DFT results

Compound  Symmetry  Case  Functional  Remark  Result
ordered Mg0.5Zn0.5Te(010) surface  Pna2_1  13.3 Å film  PBEsol+D3(BJ)  -  electron affinity 3.09 eV
orthorhombic perovskite ScAlO3  -  Li(Al) defect, 1 in 8  HSE06 hybrid DFT  doubtful: the cell isn't fully relaxed  calculated widest gap near the Fermi level 5.091 eV; calculated gap between filled and empty levels 1.278 eV; net spin moment of the cell 2 μB; largest spin moment on one atom 0.594 μB
Ca2Pb  Pnma  Va(Ca) (q = 0) defect (4-fold site), 24-atom cell, Pb-rich  r2SCAN meta-GGA  doubtful: it includes the strain energy of another functional's geometry  formation energy 0.60 eV
Sr2Pt4NiGe3  P-4m2  Sr(i) (q = 0) defect, 30-atom cell, from the pure elements  MACE-MPA-0 (machine-learned potential)  -  formation energy 1.23 eV